Simulation summary

r²SCAN run on Ru4V3Ti in Pmmm, orthorhombic finished: Fermi-level density of states = 0.93 per eV per atom
r²SCAN run on Mg2Pr in Fd-3m, cubic finished: Fermi-level density of states = 0.91 per eV per atom
r²SCAN run on Cu2LaCa in P21/m, monoclinic finished: Fermi-level density of states = 0.63 per eV per atom
r²SCAN run on Au2AgPtBa8 in P2/m, monoclinic finished: Fermi-level density of states = 0.78 per eV per atom
r²SCAN run on Ni10TaCa in Pmmm, orthorhombic finished: Fermi-level density of states = 0.76 per eV per atom
r²SCAN run on MoTaTi in P3m1, trigonal finished: Fermi-level density of states = 1.02 per eV per atom
r²SCAN run on IrVB3 in Cmcm, orthorhombic finished: Fermi-level density of states = 0.31 per eV per atom
r²SCAN run on FeCo in P21/m finished: Fermi-level density of states = 0.45 per eV per atom
r2SCAN+rVV10 run on FeNiCuTe3 in P21/m, monoclinic finished: Fermi-level density of states = 0.49 per eV per atom
r²SCAN run on BaMgPdSn2 in I-4m2 finished: Fermi-level density of states = 0.39 per eV per atom
r²SCAN run on Sn4In2NiSc2 in Cmmm, orthorhombic finished: Fermi-level density of states = 0.44 per eV per atom
r²SCAN run on InV8Hf3 in R3m, rhombohedral finished: Fermi-level density of states = 0.93 per eV per atom
r²SCAN run on RuSb2O6 in P42/mnm, tetragonal finished: Fermi-level density of states = 0.32 per eV per atom
r2SCAN+rVV10 run on V2PdTe6 in C2/m, monoclinic finished: Fermi-level density of states = 0.27 per eV per atom
r2SCAN+rVV10 run on Ba5P5I3 in C2/m finished: Fermi-level density of states = 0.14 per eV per atom
r²SCAN run on Co2MnCr in I4/mmm, tetragonal finished: Fermi-level density of states = 0.74 per eV per atom
r²SCAN run on Au5RuLa6 in Immm, orthorhombic finished: Fermi-level density of states = 0.80 per eV per atom
r²SCAN run on Al2TaZr2 in P4/mbm, tetragonal finished: Fermi-level density of states = 0.74 per eV per atom
r2SCAN+rVV10 run on CsCl-type PbSe finished: Fermi-level density of states = 0.31 per eV per atom
r²SCAN run on Ti4AsSe5 in C2/m, monoclinic finished: Fermi-level density of states = 0.56 per eV per atom
r2SCAN+rVV10 run on GdCeSe4S2 in Amm2, orthorhombic finished: Fermi-level density of states = 0.37 per eV per atom
r²SCAN run on GaZnTi4C2 in P-6m2, hexagonal finished: Fermi-level density of states = 0.45 per eV per atom
r²SCAN run on Ni3CoMo in Cm, monoclinic finished: Fermi-level density of states = 0.83 per eV per atom
r²SCAN run on YMgGa in P63/mmc finished: Fermi-level density of states = 0.16 per eV per atom